At the DD-PBE0 on HSE06 geometries level, a complex of a cadmium atom occupying a gallium lattice site and a silicon atom occupying a gallium lattice site in GaN (gallium nitride) (charge +1, spin 1/2, about C1 symmetry, nucleus: Ga with 4 N at 1.93 to 1.97 Å, 5.16 Å from the atom with the most spin) shows a ⁶⁹Ga quadrupole coupling constant of 3.42 MHz and a net spin within the atom's Voronoi cell of 0.003 electrons.